{"formula": "YLaP2", "sg": "R-3m", "xc": "MACE-MPA-0 (machine-learned potential)", "remark": "without LO-TO splitting", "highest-frequency Γ mode without LO–TO splitting [1/cm]": 284}
{"formula": "CoFe2Mn2", "sg": "Fmmm", "xc": "MEAM (force field)", "remark": "without LO-TO splitting", "highest-frequency Γ mode without LO–TO splitting [1/cm]": 260}